[r²SCAN] Ge/Si(111) heterojunction with Te on an interfacial Ge or Si site, sheet concentration of 1.95×10¹⁴ atoms/cm²: relative energy when substituting for Si in the bulk-like region of Si (main interface site = 0) = 0.00 eV, energy at the substitutional site in the sixth Si atomic layer relative to the main interface site = 0.00 eV, dopant energy on the Si lattice site in the third Si atomic layer from the interface, relative to the primary interface site = 0.01 eV, energy at the substitutional site in the second Si atomic layer relative to the main interface site = 0.00 eV, E(Si site, 1st atomic layer of Si) − E(main interface site) = 0.05 eV, E(Ge site, 1st atomic layer of Ge) − E(main interface site) = 0.23 eV
[r²SCAN+rVV10] Zn(0001)/YF3(010): separation between the metal and substrate slabs = 2.81 angstrom
[r²SCAN with HSE06 band edges] YAg/4H-SiC(0001) Schottky junction (remark: this method failed its lab check): n-type Schottky barrier height = 1.23 eV, p-type Schottky barrier height = 1.91 eV
[r²SCAN+rVV10 with HSE06 band edges] monolayer In2Se3-tet stacked on monolayer Mo0.5W0.5Te2: conduction band offset ΔE_c (positive if lower in the bottom layer) = -0.331 eV
[r²SCAN with HSE06 band edges] PtGa2/SiGe(100) Schottky junction (remark: this method failed its lab check): n-type Schottky barrier height = 0.81 eV, p-type Schottky barrier height = 0.23 eV
[r²SCAN] W2B/AlGaSb2(001) Schottky junction: interfacial energy per unit area (γ_int) = 1.75 J m-2
[r²SCAN with HSE06 band edges] Y3Si5 on Ge(001): n-type Schottky barrier height = 0.37 eV, p-type Schottky barrier height = 0.28 eV
[r²SCAN+rVV10] Pbca ZnAs(010) on Cc Cu2GeSe3(010): interface separation energy = 0.72 J m-2, shortest film–substrate distance = 2.34 angstrom, interface dipole = -0.45 eV
[r²SCAN+rVV10] Ir(001)/Bi2O3(010): separation between the metal and substrate slabs = 1.48 angstrom
[HSE06] TiN(001)/In0.5Ga0.5As(001) heterojunction with O replacing As at the interface, sheet concentration of 1.44×10¹⁴ atoms/cm² (remark: an idealized interface; the same calculation in r2SCAN failed its lab check on Si and Ge): site energy when replacing arsenic in the interior of In0.5Ga0.5As, with the main interface site taken as zero = 1.89 eV, relative energy (substituting for As in atomic layer 3 of In0.5Ga0.5As, vs. main interface site) = 1.16 eV, ΔE vs. main interface site (As site, In0.5Ga0.5As atomic layer 1) = 0.00 eV
[r²SCAN+rVV10 with HSE06 band edges] AlP(100) (F-43m)/ZnO(11-20) (P6_3mc) stack: valence band offset ΔE_v (positive if lower in the substrate) = 1.49 eV, conduction band offset ΔE_c (positive if lower in the substrate) = 1.23 eV
[r²SCAN+rVV10 with HSE06 band edges] TiN(100)/1L-SnS2 contact (remark: this method failed a lab check: a barrier's change between two contacts, against spectra): n-type Schottky barrier height = 0.133 eV, p-type Schottky barrier height = 2.33 eV
[r²SCAN+rVV10 with HSE06 band edges] WO3(001) (P4/nmm)/AgYTe2(001) (P-42_1m) stack: valence band offset ΔE_v (positive if lower in the substrate) = -2.10 eV, conduction band offset ΔE_c (positive if lower in the substrate) = -1.88 eV
[r²SCAN+rVV10] Pnma YAlO3(001) on Fm-3m NiSi2(110) (remark: this method missed its lab check): bulk-crystal DC dielectric constant of the film material in the thickness direction = 17.1, surface-normal component of the film material's bulk electronic dielectric tensor = 3.94
[r²SCAN+rVV10] P42/nmc ZrO2(001) on Im-3m Ta(100) (remark: an idealized interface; this method failed its lab check): ion-relaxed inverse interfacial capacitance C_i⁻¹ = -0.7 m²/F, EOT increase with ions allowed to relax = -0.2 angstrom
[HSE06 with spin–orbit coupling] interface of AlGaN (Al fraction 0.25) with AlGaN (Al fraction 0.375) on a (0001) AlN substrate (remark: this method failed a lab check: barrier for holes): valence band offset ΔE_v (positive if lower in the second layer) = 0.118 eV